DFT results

We ran r²SCAN+rVV10 on ordered MgTe0.5S0.5 in I-42d, #122 and found that its formation energy is -1.31 eV per atom.
When AgBaLaTe3 in Cmcm, #63 is calculated with DFT-PBE, the formation energy is -1.35 eV per atom.
When K7Ni2Cl4F7 in I4/mmm, #139 is calculated with DFT-r2SCAN, the formation energy is -2.48 eV per atom.
We ran DFT-r2SCAN on ordered In0.5Ga0.5Te in Cm, #8 and found that its formation energy is -0.45 eV per atom.
When FeGe3O7(OH) in Pm, #6 is calculated with DFT-r2SCAN, the formation energy is -1.67 eV per atom.
We ran DFT-PBE on Co2ZnGe in Fm-3m and found that its formation energy is -0.12 eV per atom.
We ran DFT-r2SCAN on LaZn2Ga2 in Imm2, #44 and found that its formation energy is -0.56 eV per atom.
We ran r²SCAN+rVV10 on LaSeBr in R-3m, #166 and found that its formation energy is -2.27 eV per atom.
When NbVI6 in P-31m, #162 is calculated with r²SCAN+rVV10, the formation energy is -0.68 eV per atom.
We ran r²SCAN+U on MnRu2O4 in I41md, #109 and found that its formation energy is -1.30 eV per atom.
When MgCuZn in P63/mmc, #194 is calculated with DFT-r2SCAN, the formation energy is -0.10 eV per atom.
We ran DFT-r2SCAN on Fe3BeSi3 in I4mm, #107 and found that its formation energy is -0.26 eV per atom.
We ran DFT-r2SCAN on Li3Mn2SnP in P4mm, #99 and found that its formation energy is -0.49 eV per atom.
We ran r²SCAN+U on Mn2GeRuO6 in R-3 and found that its formation energy is -1.76 eV per atom.
When Ba2BiNiO6 in R-3m, #166 is calculated with r²SCAN+U, the formation energy is -1.94 eV per atom.
When TlMnO4 in Pnma is calculated with r²SCAN+U, the formation energy is -1.02 eV per atom.
We ran r²SCAN+U on CrTi2O6 in P42/mnm and found that its formation energy is -2.84 eV per atom.
When SrTc2O8 in P-3m1, #164 (without spin polarization) is calculated with DFT-PBE, the formation energy is -1.88 eV per atom.
We ran r²SCAN+U on Ba2Ni3F12 in P-1, #2 and found that its formation energy is -2.83 eV per atom.
When BaPd2Sb2 in I4/mmm, #139 is calculated with DFT-PBE, the formation energy is -0.78 eV per atom.
We ran DFT-r2SCAN on LuTiNi2H6 in Amm2 and found that its formation energy is -0.43 eV per atom.
Experimentally, K2SnBr6 (phase not stated) has a formation enthalpy of -1218 kJ/mol (298 K). When cubic potassium hexabromostannate is calculated with r²SCAN+rVV10, the formation energy is -1.35 eV per atom.
We ran DFT-r2SCAN on BaPd3Si2 in Imma, #74 and found that its formation energy is -0.72 eV per atom.
When RbMgZrF7 in P21/m is calculated with DFT-r2SCAN, the formation energy is -3.78 eV per atom.
When K2Co2O5 in Fdd2 is calculated with r²SCAN+U, the formation energy is -1.19 eV per atom.
We ran DFT-HSE06 on MgBe2H6 in C2 and found that its formation energy is -0.11 eV per atom.
Measurements on NaNbO3 (rhombic, Pbcm) find a formation enthalpy of -1325 kJ/mol, or -2.747 eV/atom (298 K). We ran DFT-r2SCAN on N-phase sodium niobate and found that its formation energy is -2.74 eV per atom.
We ran HSE06+D3 on TlTaO4 in I41/a, #88 and found that its formation energy is -1.90 eV per atom.
When cubic perovskite TlNiF3 is calculated with r²SCAN+U, the formation energy is -2.18 eV per atom.
We ran DFT-HSE06 on NaBi(CO3)2 in R32, #155 and found that its formation energy is -1.49 eV per atom.
When YCuGe in P63/mmc (no spin) is calculated with DFT-r2SCAN, the formation energy is -0.77 eV per atom.
We ran DFT-r2SCAN on Cs2SrPbSn3 in Pmn21, #31 and found that its formation energy is -0.43 eV per atom.